Formula & Symmetry & Case & Theory & Result \\
\hline
Fe$_{4}$PtPd & P2/m & - & GGA-PBEsol & mean atomic volume 12.7 Å3/atom \\
KIrS2 & R3m & Se substituting for S (site 1 of 2), 1 in 14 & HSE06 & calculated widest gap in the density of states around E$_{F}$ 2.286 eV; calculated occupied-unoccupied gap 2.286 eV \\
(100)-oriented CoVO$_{4}$ surface & C2/m & 11.0 Å film & HSE06 & calculated direct gap E$_{g}$,dir 2.930 eV \\
BaYb$_{2}$NiO$_{5}$ & - & (100) slab, about 7 Å thick, with Mn for the outermost Ni & GGA-PBEsol & mean nearest-neighbor separation 2.110 Å; distance between the outermost atomic planes 6.205 Å; nearest-neighbor distance between a substituted site and the rest of the film 1.876 Å \\
TlSe-type InGaSe$_{2}$ & - & - & LDA & mean atomic volume 24.1 Å3/atom \\
La$_{5}$IrGa$_{2}$ & Pbam & neutral point defect $\mathrm{V_{La}}$ (next to 1 Ir), 32-atom cell, from the pure elements & GGA-PBEsol & E$_{f}$ 2.74 eV \\
BaAgBiS3 & P21/m, #11 & (010) facet, 8.2 Å thick & HSE06 & calculated direct gap E$_{g}$,dir 2.432 eV \\
ZnIn$_{2}$S$_{2}$Se$_{2}$ & P1 & point defect $\mathrm{P_{Se}}$ (site 2 of 2), 1 in 10 & GGA-PBEsol & ΔE$_{sub}$ 1.90 eV \\
ScSi$_{2}$NbO$_{8}$ & I$\bar{4}$ & neutral point defect $\mathrm{V_{Nb}}$, 48-atom cell & r²SCAN & total magnetization of the cell 5 μ_B; largest atomic spin magnetic moment 0.821 μ_B \\
SrCuCo2F8 & Cmmm, #65 & (010) facet, 10.8 Å thick & LDA (VWN) & net spin moment 0.48 μB per atom \\
In$_{6}$Al$_{2}$Sb$_{3}$P$_{3}$As$_{2}$ & Cm & - & r²SCAN & ΔE$_{mix}$ vs. Amm2 In$_{3}$AlP$_{3}$As and Amm2 In$_{3}$AlSb$_{3}$As 46.74 meV atom⁻¹ \\
MgCdTe2 & C2/m & neutral Te vacancy (next to 4 Cd and 2 Mg), 48-atom cell, from the pure elements & MACE-MPA-0 (machine-learned potential) & E$_{f}$ 0.73 eV \\
TiVAl$_{2}$ & I4/mmm & - & r2SCAN+SOC & electronic density of states near the Fermi level (within about 0.2 eV) 0.610 states/eV per atom \\
(11$\bar{2}$0)-oriented Hf$_{2}$CSb surface & R$\bar{3}$m & 10.1 Å film & r2SCAN+rVV10 & electronic density of states near the Fermi level (within about 0.2 eV) 0.487 states/eV per atom \\
CaNi$_{4}$Sb$_{2}$ & I4/mcm & - & SevenNet-l3i5 (machine-learned potential) & E$_{f}$ -0.41 eV per atom \\
KNa2VO4 & I-42m & (100) surface, 8.6 Å film & r2SCAN+rVV10 & CBM depth below vacuum 2.64 eV \\
Pb2Sn2S3Se & P4mm & (110) surface, 8.8 Å film & GGA-PBEsol & CBM depth below vacuum 3.64 eV \\
Sc$_{2}$MnTiO$_{6}$ & R3 & point defect $\mathrm{Cr_{Mn}}$, 1 in 4 & r²SCAN & a-axis lattice constant 5.235 Å; lattice constant c 14.07 Å; average distance from the dopant site to its 3 nearest neighbors 2.037 Å; relative change in mean atomic volume -0.884 % \\
MoPt$_{2}$Si$_{2}$Ge & - & (010) slab, about 9 Å thick (on the ordered crystal's own axes), with Ni for the outermost Si & GGA-PBEsol & electronic density of states near the Fermi level (within about 0.2 eV) 1.035 states/eV per atom \\
Co3Ni7 & C2/m & neutral Ni vacancy (site 4 of 4), 30-atom cell, Ni-rich & GGA-PBEsol & E$_{f}$ 1.75 eV \\
D0c Pt$_{3}$Al & - & point defect $\mathrm{Sb_{Al}}$, 1 in 8 & r²SCAN & a-axis lattice constant 5.516 Å; lattice constant c 7.878 Å; average distance from the dopant site to its 12 nearest neighbors 2.822 Å; relative change in mean atomic volume 1.548 % \\
Zr$_{2}$S & P$\bar{3}$m1 & point defect $\mathrm{Te_{S}}$, 1 in 9 & GFN1-xTB (tight binding) & electronic density of states near the Fermi level (within about 0.4 eV) 4.207 states/eV per atom \\
Y$_{2}$CoAg & P4/mmm & - & GGA-PBEsol & a-axis lattice constant 3.355 Å; lattice constant c 7.272 Å \\
In4SnTe5 & I4/mmm & - & GGA-PBEsol & electronic density of states near the Fermi level (within about 0.2 eV) 0.488 states/eV per atom \\